1. pyrochlore Y₂Ru₂O₇: r2SCAN current spin polarization P (maximized over direction) 0.0 %, maximum altermagnetic spin splitting 0.00 eV, avg. altermagnetic splitting ΔE_avg 0.000 eV, energy by which the lowest altermagnetic ordering is favored over its best non-AM competitor 0.0 meV per magnetic atom
2. MgCr2O4 (Fd-3m): r2SCAN+U current spin polarization P (maximized over direction) 0.0 %, maximum altermagnetic spin splitting 0.00 eV, avg. altermagnetic splitting ΔE_avg 0.000 eV, energy by which the lowest altermagnetic ordering is favored over its best non-AM competitor -1.7 meV per magnetic atom
3. CuCrO2 (R-3m): r2SCAN+U current spin polarization P (maximized over direction) 0.0 %, maximum altermagnetic spin splitting 0.00 eV, avg. altermagnetic splitting ΔE_avg 0.000 eV
4. monoclinic Fe₂O(AsO₄) (C2/m, no. 12): r2SCAN current spin polarization P (maximized over direction) 0.0 %, maximum altermagnetic spin splitting 0.00 eV, avg. altermagnetic splitting ΔE_avg 0.000 eV, energy by which the lowest altermagnetic ordering is favored over its best non-AM competitor -36.8 meV per magnetic atom
5. tetragonal MnF₃ (I4₁/a, no. 88): r2SCAN+U current spin polarization P (maximized over direction) 0.0 %, maximum altermagnetic spin splitting 0.00 eV, avg. altermagnetic splitting ΔE_avg 0.000 eV, energy by which the lowest altermagnetic ordering is favored over its best non-AM competitor -31.3 meV per magnetic atom
6. monoclinic KMn₂F₆ (Cm, no. 8): r2SCAN+U current spin polarization P (maximized over direction) 0.0 %, maximum altermagnetic spin splitting 0.00 eV, avg. altermagnetic splitting ΔE_avg 0.000 eV
7. tetragonal Cu₂CoBr₄ (I4̄2m, no. 121): r2SCAN+U+rVV10 current spin polarization P (maximized over direction) 0.0 %, maximum altermagnetic spin splitting 0.00 eV, avg. altermagnetic splitting ΔE_avg 0.000 eV
8. Mn3Fe2O2F8 (P42/mnm): r2SCAN+U current spin polarization P (maximized over direction) 0.0 %, maximum altermagnetic spin splitting 0.00 eV, avg. altermagnetic splitting ΔE_avg 0.000 eV, energy by which the lowest altermagnetic ordering is favored over its best non-AM competitor -1.3 meV per magnetic atom
9. tetragonal Rb₂TaCl₆ (I4/mmm, no. 139): r2SCAN+rVV10 current spin polarization P (maximized over direction) 0.0 %, maximum altermagnetic spin splitting 0.00 eV, avg. altermagnetic splitting ΔE_avg 0.000 eV
10. MnOsO4 (P21/c): r2SCAN+U current spin polarization P (maximized over direction) 0.0 %, maximum altermagnetic spin splitting 0.00 eV, avg. altermagnetic splitting ΔE_avg 0.000 eV, energy by which the lowest altermagnetic ordering is favored over its best non-AM competitor -30.4 meV per magnetic atom
11. monoclinic MgFe₃O₂(PO₄)₂ (P2₁/m, no. 11): r2SCAN+U current spin polarization P (maximized over direction) 0.0 %, maximum altermagnetic spin splitting 0.00 eV, avg. altermagnetic splitting ΔE_avg 0.000 eV, energy by which the lowest altermagnetic ordering is favored over its best non-AM competitor -16.6 meV per magnetic atom
12. monoclinic Sr₂Co₂O₅ (Pm, no. 6): r2SCAN+U current spin polarization P (maximized over direction) 0.0 %, maximum altermagnetic spin splitting 0.00 eV, avg. altermagnetic splitting ΔE_avg 0.000 eV, energy by which the lowest altermagnetic ordering is favored over its best non-AM competitor -9.3 meV per magnetic atom
13. monoclinic CuTiF₄ (P2₁/c, no. 14): r2SCAN+rVV10 current spin polarization P (maximized over direction) 0.0 %, maximum altermagnetic spin splitting 0.00 eV, avg. altermagnetic splitting ΔE_avg 0.000 eV, energy by which the lowest altermagnetic ordering is favored over its best non-AM competitor -13.7 meV per magnetic atom
14. CaOsO3 (Pnma): r2SCAN current spin polarization P (maximized over direction) 0.0 %, maximum altermagnetic spin splitting 0.00 eV, avg. altermagnetic splitting ΔE_avg 0.000 eV, energy by which the lowest altermagnetic ordering is favored over its best non-AM competitor -2.0 meV per magnetic atom
15. 2H-BaCoO3 (P63/mmc): r2SCAN current spin polarization P (maximized over direction) 0.0 %, maximum altermagnetic spin splitting 0.00 eV, avg. altermagnetic splitting ΔE_avg 0.000 eV, energy by which the lowest altermagnetic ordering is favored over its best non-AM competitor -200.9 meV per magnetic atom
16. double perovskite La₂CoPtO₆: r2SCAN+U current spin polarization P (maximized over direction) 0.0 %, maximum altermagnetic spin splitting 0.00 eV, avg. altermagnetic splitting ΔE_avg 0.000 eV, energy by which the lowest altermagnetic ordering is favored over its best non-AM competitor -4.5 meV per magnetic atom
17. kagome-staircase Ni₃V₂O₈: r2SCAN+U current spin polarization P (maximized over direction) 0.0 %, maximum altermagnetic spin splitting 0.00 eV, avg. altermagnetic splitting ΔE_avg 0.000 eV, energy by which the lowest altermagnetic ordering is favored over its best non-AM competitor 0.0 meV per magnetic atom
18. monoclinic CsCrCl₃ (C2/c, no. 15): r2SCAN+U+rVV10 current spin polarization P (maximized over direction) 0.0 %, maximum altermagnetic spin splitting 0.00 eV, avg. altermagnetic splitting ΔE_avg 0.000 eV, energy by which the lowest altermagnetic ordering is favored over its best non-AM competitor -0.2 meV per magnetic atom
19. tetragonal Ca₃Cu₂O₄Cl₂ (I4/mmm, no. 139): r2SCAN current spin polarization P (maximized over direction) 0.0 %, maximum altermagnetic spin splitting 0.00 eV, avg. altermagnetic splitting ΔE_avg 0.000 eV
20. monoclinic MnTiF₅ (C2/c, no. 15): r2SCAN+U current spin polarization P (maximized over direction) 0.0 %, maximum altermagnetic spin splitting 0.00 eV, avg. altermagnetic splitting ΔE_avg 0.000 eV, energy by which the lowest altermagnetic ordering is favored over its best non-AM competitor -0.3 meV per magnetic atom
21. LiNd2RuO6 (P21/c): r2SCAN current spin polarization P (maximized over direction) 0.0 %, maximum altermagnetic spin splitting 0.00 eV, avg. altermagnetic splitting ΔE_avg 0.000 eV, energy by which the lowest altermagnetic ordering is favored over its best non-AM competitor -0.6 meV per magnetic atom
22. CeMoO3 (Pnma): r2SCAN+U current spin polarization P (maximized over direction) 0.0 %, maximum altermagnetic spin splitting 0.00 eV, avg. altermagnetic splitting ΔE_avg 0.000 eV, energy by which the lowest altermagnetic ordering is favored over its best non-AM competitor 0.0 meV per magnetic atom
23. tetragonal KIrF₆ (P4₂/m, no. 84): r2SCAN current spin polarization P (maximized over direction) 0.0 %, maximum altermagnetic spin splitting 0.00 eV, avg. altermagnetic splitting ΔE_avg 0.000 eV, energy by which the lowest altermagnetic ordering is favored over its best non-AM competitor -2.4 meV per magnetic atom
24. LiFe2VS4 (P-42m): r2SCAN+rVV10 current spin polarization P (maximized over direction) 0.0 %, maximum altermagnetic spin splitting 0.00 eV, avg. altermagnetic splitting ΔE_avg 0.000 eV, energy by which the lowest altermagnetic ordering is favored over its best non-AM competitor -4.2 meV per magnetic atom